Simulation summary

optB88-vdW//rev-vdW-DF2 predicts that the reaction Zr(N(CH3)2)3* → Zr(N(CH3)2)2* + N(CH3)2* on Si-terminated ZrSi2(021) (axes c < a < b) (remark: the same calculation in rev-vdW-DF2 missed its lab check) has an activation barrier from the adsorbed reactant of 0.21 eV.

r2SCAN+rVV10//rev-vdW-DF2 gives dissociation of adsorbed Ru(cyclo[CCHCHCHCHCH]) into Ru* and cyclo[CCHCHCHCHCH]* on Ru(10-15) (remark: the same calculation in rev-vdW-DF2 missed its lab check; no saddle, and the path may rise further) an energy of the proposed path's top above the adsorbed reactant of 0.36 eV.

DFT-r2SCAN gives H at an interstitial site paired with an O self-interstitial in hexagonal La2O3 in No. 164 (charge +1, on the O site with 6 La at 2.73 Å, atom: O with 1 H at 0.98 Å, 6 La at 2.74 to 2.99 Å and 1 O at 3.40 Å, 1.0 Å from the defect) a Bader charge of O (ground state) of -1.38 e and a change in the Bader charge of O (from the perfect crystal) of 0.06 e.

r2SCAN+rVV10 gives HF on an AlN(0001) slab with OH on three out of four top Al atoms and H2O on the others (coverage 1.00 per nm², reacted: split into F (unbound) and H (on O), 1 F-H bond opened) (remark: not checked against measurements; the slab has an unscreened polarization field; the surface is metastable, as it has a lower form; other products may be lower) a reactive adsorption energy from the gas (negative if exothermic) of -0.97 eV.

ωB97M-V/C-PCM//B3LYP-D4 gives the aqueous oxidation of the Si-Si bond of SiH2(OH)-Si(OH)3 (a cluster model of silicon) by HO2⁻ (3 further explicit waters, etchant at 1 mol/L, multistep oxidation) (remark: this method missed its lab check) a Gibbs energy of the reactant complex relative to the separated reactants (25 °C) of -26.0 kJ/mol, a Gibbs energy of the first transition state relative to the separated reactants (Si-O forms and H transfer, 25 °C) of -5.3 kJ/mol, a Gibbs energy of the intermediate relative to the separated reactants (adduct, 25 °C) of -23.8 kJ/mol, a Gibbs energy of the second transition state relative to the separated reactants (Si-O forms, Si-Si breaks, O-O breaks and H transfer, 25 °C) of 7.1 kJ/mol and a Gibbs energy of the product complex relative to the separated reactants (25 °C) of -610.5 kJ/mol.

r2SCAN+rVV10 predicts that polar orthorhombic (Pca21) ZrO2 with Al on 18.8% of the cation sites and compensating vacancies on 4.69% of the O sites (stress-free, one quasi-random Zr26Al6O61 cell) (remark: the polar phase is strongly distorted) has a mean static permittivity (at fixed strain) of 25.5, a static permittivity along the long axis a (at fixed strain) of 19.7, a static permittivity along b (at fixed strain) of 26.0 and a static permittivity along the polar axis c (at fixed strain) of 30.9.

PBEsol (partly with r2SCAN force constants) + T-matrix and Boltzmann transport gives Hf on B's site in cubic BAs in F-43m (charge +1, Hf relaxed off the site, no free-carrier scattering, 1e20 defects/cm³, 300 K, relaxation-time approximation) (remark: the same calculation in r2SCAN missed its lab check on dopants that give free carriers; from a small supercell, whose images affect the defect strongly) a phonon frequency (below which 50% of the heat is carried) of 1.5 THz and a phonon mean free path (below which 50% of the heat is carried) of 670 nm.

rev-vdW-DF2 predicts that atomic H on the Ni/Si-terminated NiSi(010) surface (axes b < a < c, 1.7 H atoms/nm², most stable site) has a vibrational frequency of H in the fixed host (lowest of three modes) of 517 cm⁻¹, a vibrational frequency of H in the fixed host (middle of three modes) of 558 cm⁻¹ and a vibrational frequency of H in the fixed host (highest of three modes) of 2021 cm⁻¹.

DFT-r2SCAN predicts that an O atom (bonded to 1 Ga and 2 Zn; 3.31 Å from the defect) at interstitial H (charge -1; as a hydroxyl; nearest metals Zn at 2.6 Å, In at 2.7 Å, Ga at 2.7 Å, Zn at 2.8 Å and Ga at 2.9 Å) in InGaZnO4 in a low-density amorphous state at 4.75 g/cm³ (remark: not checked against measurements; a learned potential made the glass; metals trap two of the electrons, and in HSE06 such forms are almost never as stable as charge +1; includes a lasting rearrangement of the glass; without the cell's charged background, about 0.2 eV higher per unit of positive charge; with the core hole its sign may differ) has an initial-state O 1s binding-energy shift (relative to its element's mean in the defect-free film) of -0.36 eV and an initial-state O 1s binding-energy shift (relative to the same atom without the defect) of -0.04 eV.

DFT-r2SCAN predicts that 3C-SiC (F-43m) with As on 6.25% of the C sites (3.0×10²¹ cm⁻³) (periodic array of neutral dopants, at the undoped r2SCAN lattice, no spin-orbit coupling) (remark: not checked against measurements) has a number of free electrons per dopant of 1.

DFT-PBEsol predicts that Ta on Nb's site at the 1/2⟨111⟩ screw dislocation in Nb in Im-3m (Burgers vector 1/2⟨111⟩, line along ⟨111⟩, one defect per 8.5 Å of line) (remark: the same calculation in r2SCAN missed its lab check in other metals; only the best place tried, as it's hardly bound or is repelled) has a binding energy to the dislocation (positive if they attract) of 0.00 eV.

RPBE//rev-vdW-DF2 predicts that cubic PtAl2(211) surface in No. 225 (remark: not checked against measurements; the surface reconstructs far from this termination) has a surface energy of 1.20 J/m2.

DFT-r2SCAN gives Ru at an interstitial site in m-HfO2 (total magnetic moment 1 μB for q = -1 and 0 μB for q = -2) (remark: one charge is never the lowest (negative U); the host also self-traps holes; such values missed their lab check) an emission width at 0 K (hole capture at charge -2) of 0.48 eV.

r2SCAN+rVV10 predicts that tBuNH2 adsorbed on bare TiN(100) (not dissociated, surface concentration 0.86E14 cm-2) (remark: this method missed its lab check) has an adsorption energy (negative if bound) of -1.21 eV.

rev-vdW-DF2 predicts that the elementary step CHCHCHC* → C2H2* + CHC* on RhAl(110) with mixed Al/Rh termination (remark: a much lower path may exist) has a C-C distance in the transition state (breaking bond) of 1.95 Å, a magnitude of the transition state's imaginary frequency (rigid slab) of 464 cm-1, a net Bader charge on the adsorbate in the transition state of -1.95 e and a zero-point correction to the forward barrier of -0.11 eV.

HSE06 (partly with r2SCAN force constants) + T-matrix and Boltzmann transport predicts that F at an interstitial site in 4H-SiC (4H polytype, -1 charge state, free-carrier scattering neglected, directionally averaged) (remark: the same calculation in r2SCAN missed its lab check on dopants that give free carriers; the defect's scattering is probably a little low; from a small supercell, whose images affect the defect strongly) has a lattice thermal conductivity at 300 K (1e17 defects/cm³) of 471 W/(m K), a lattice thermal conductivity at 300 K (1e18 defects/cm³) of 468 W/(m K), a lattice thermal conductivity at 300 K (1e19 defects/cm³) of 443 W/(m K), a lattice thermal conductivity at 300 K (1e20 defects/cm³) of 319 W/(m K) and a lattice thermal conductivity at 300 K (1e21 defects/cm³) of 144 W/(m K).

DFT-r2SCAN gives an O atom (bonded to 4 Zn at 1.94 to 2.03 Å) in a-InGaZnO (In:Ga:Zn = 5:1:3) (no defects, quench #3) (remark: such values missed their lab check; a learned potential made the glass) a quadrupole coupling C_Q of ¹⁷O of 3.21 MHz and a field-gradient asymmetry η of 0.71.

r2SCAN+rVV10 gives a shorted capacitor of polar (Pca21) ZrO2 (001) between Mo(110) electrodes (6 cation planes thick, bcc Mo strained to fit the film, abrupt single-domain model, polarization counted from cubic fluorite) (remark: the same calculation in HSE06 missed its lab check; the film is so thin that its interfaces distort its middle) an electron barrier (interface that the polarization points away from) of 1.41 eV, an electron barrier (interface that the polarization points toward) of 1.30 eV, a hole barrier (interface that the polarization points away from) of 3.04 eV and a hole barrier (interface that the polarization points toward) of 3.15 eV.

harmonic transition-state theory on r2SCAN+rVV10//rev-vdW-DF2 predicts that O2* dissociation to 2 O* on Ir(111) pre-covered with 9.7 O atoms/nm² (1.03 nm² of surface per periodic cell) (remark: the same calculation in rev-vdW-DF2 missed its lab check on clean surfaces' barriers; the barrier may be too high, as the path starts above the reactants' lowest state; the layer rearranges into a higher form than its reference, and a lower one may exist; the search may have missed a lower arrangement of the layer; any barrier to entering the layer is left out) has a log10 of the reaction probability per collision from the gas (300 °C, if the layer doesn't block it) of -3.3.

ωB97M-V//ωB97X-D3(BJ) gives gaseous B(SH)3 (name: tris(sulfanyl)borane) (remark: not checked against measurements) a vertical ionization energy of 9.82 eV and an adiabatic ionization energy of 9.61 eV.

ωB97M-V/SMD//B3LYP-D4 predicts that the fourth transition state in the aqueous oxidation of the Ga-P bond of Ga(OH)2(H2O)-PH2 (a cluster model of GaP) by Br2 (3 further explicit waters, etchant at 1 mol/L, multistep oxidation; at this point: Ga-P breaks) has a Ga-P Wiberg bond order (bond to the leaving group) of 0.31, an intrinsic atomic orbital charge on the central Ga of 1.10 e and an intrinsic atomic orbital charge on the leaving P of 0.33 e.

PBEsol on r2SCAN geometries predicts that C_As at the (110) APB in cubic AlAs in No. 216 (after a lateral shift from the ideal structure, charge state -1) (remark: not checked against measurements; the reference site may not be converged) has a segregation energy (on the site nearest the fault plane, negative if bound) of 0.316 eV and a segregation energy (on the lowest site near the fault, negative if bound) of -0.136 eV.

DD-PBE0 predicts that O interstitial in 1:1:4 (In:Ga:Zn) amorphous In-Ga-Zn oxide (at a site where it rests at charge 0 as a peroxide ion, with O bonded to Zn at 2.02 Å, Zn at 2.06 Å, In at 2.62 Å, and O bonded to Zn at 2.03 Å, Zn at 2.05 Å, Zn at 2.10 Å) (remark: a learned potential made the glass; not checked against measurements, and a related check on crystals missed; one site in one model) has a transition level below conduction band (0/-2) of 1.08 eV and a transition level above valence band (0/-2) of 2.21 eV.

HSE06-D3(BJ)//r2SCAN+rVV10 gives the reaction Ni* + 2 Cl* + CNCH3(g) → Ni vacancy + NiCl2(CNCH3)(g) at a top Ni atom (originally bonded to 5 Cl) on (10-14) NiCl2 (simulation cell with a 1.44 nm² cross-section parallel to the surface) (remark: not checked against measurements; another spin state is close in energy) an overall reaction energy per atom removed of 2.07 eV.

r2SCAN-D4//ωB97X-D3(BJ) predicts that the gas-phase dissociation AlCl2(dmp) → AlCl(dmp) + Cl (dmp: 3-dimethylaminopropyl) (remark: not checked against measurements) has a bond dissociation energy at 0 K of 5.32 eV.

binary-encounter-Bethe (BEB) theory on Hartree-Fock orbitals with an ωB97M-V threshold predicts that gaseous RuS2 (name: ruthenium disulfide) (remark: not checked against measurements; its ionization threshold is unsure; Hartree-Fock's electronic state may differ from DFT's; a ground state's spin is unsure) has a total electron-impact ionization cross section at 10 eV of 0.148 Å², a total electron-impact ionization cross section at 12 eV of 1.07 Å², a total electron-impact ionization cross section at 15 eV of 2.80 Å², a total electron-impact ionization cross section at 20 eV of 5.56 Å², a total electron-impact ionization cross section at 30 eV of 8.94 Å² and a total electron-impact ionization cross section at 50 eV of 11.3 Å².

r2SCAN+rVV10 predicts that the etch step (*O)3Si(CH3) + HCl(g) → (*O)2SiCl(CH3) + *OH (HCl breaking the Si-O back bond) on a-SiO2 with a surface Si-CH3 concentration of 4.1 × 10¹⁴ cm⁻² (initial d(Si-O) = 1.62, 1.64, 1.67 Å and d(Si-C) = 1.85 Å at the reacting Si, 1.62 Å bond broken, cell area 1.45 nm²) (remark: may include the release of crowding strain; one patch of a glass that a learned potential made; one site of one small amorphous model) has a length of the new Si-Cl bond in the product of 2.04 Å and a length of the new O-H bond in the product of 0.96 Å.

HSE06 band edges on the r2SCAN+rVV10 line-up predicts that a short-circuited SrNbO3/KNbO3/SrNbO3 (001) capacitor with a tetragonal P4mm film and SrO-terminated electrodes (NbO2-terminated film of 17 cation planes, cubic perovskite SrNbO3 electrodes coherently strained to the film, sharp interfaces, monodomain) (remark: this method missed its lab check; sensitive to the k-mesh; carriers spilled into the film in r2SCAN+rVV10, so barriers and fields reflect a pinned band edge, not the interface; rough, as the potential in the film isn't linear) has an electron barrier (interface that the polarization points away from) of -0.26 eV, an electron barrier (interface that the polarization points toward) of -0.16 eV, a hole barrier (interface that the polarization points away from) of 3.15 eV and a hole barrier (interface that the polarization points toward) of 3.04 eV.

LAK on r2SCAN geometries predicts that an In atom (neighbours O at 2.09, 2.09, 2.11, 2.14 and 2.17 Å; nearest metal In at 3.14 Å; 2.36 Å from the defect) at an O vacancy (charge +1; the missing O was bonded to 3 In and 2 Zn; nearest metals In at 2.4 Å, Zn at 2.4 Å, In at 2.5 Å, Zn at 2.5 Å and In at 2.6 Å) in a-InGaZnO (In:Ga:Zn = 4:1:1) (remark: a learned potential made the glass; it may ionize in a larger cell; this form is never the stable one in HSE06) has a net s spin on the atom (in its PAW sphere) of 0.002 electrons, a net p spin on the atom (in its PAW sphere) of 0.001 electrons and a net d spin on the atom (in its PAW sphere) of 0.002 electrons.

transition-state theory on PBE0-D3(BJ) gives the gas-phase reaction Zr(NEt2)4 + HF → ZrF(NEt2)3 + HNEt2 (remark: not checked against measurements; the reactants first form a complex; the barrier from the reactants' complex may be much higher) a log10 of the rate per molecule in s⁻¹ under 100 Pa of the co-reactant (200 °C) of 6.8, a log10 of the rate per molecule in s⁻¹ under 100 Pa of the co-reactant (300 °C) of 6.0 and a log10 of the rate per molecule in s⁻¹ under 100 Pa of the co-reactant (400 °C) of 5.4.

DFT-r2SCAN predicts that CoSi2 in Fm-3m (fluorite-type structure, under a constant hydrostatic tension of 2 GPa, in tension along [100], other stresses relaxed, stress and strain counted from the hydrostatic state) (remark: run without spin, though a magnetic state lies lower at the highest stress) has a true tensile stress (at 1% tensile strain) of 1.33 GPa, a true tensile stress (at 2.5% tensile strain) of 3.12 GPa, a true tensile stress (at 5% tensile strain) of 5.86 GPa, a true tensile stress (at 7.5% tensile strain) of 8.39 GPa, a true tensile stress (at 10% tensile strain) of 10.7 GPa and a true tensile stress (at 12.5% tensile strain) of 12.6 GPa.

ωB97M-V//PBE0-D3(BJ) gives the gas-phase reaction Al(dmap)Cl2 → Al(CH3)Cl2 + CH3N(CH3)CH2CHO (dmap: 1-dimethylamino-2-propoxide) (remark: this method missed its lab check on main-group barriers; the saddle lies below the separated products) an activation enthalpy at 298 K (one step) of 284.1 kJ/mol.